Simulation summary

Mg solute at the Σ5(210)[001] STGB in bcc Mo, most open Mo substitutional site, solute coverage 1/0.89 nm⁻² by r2SCAN (remark: this method missed its lab check) => segregation energy relative to a substitutional site in bulk Mo (negative = favorable segregation) -0.64 eV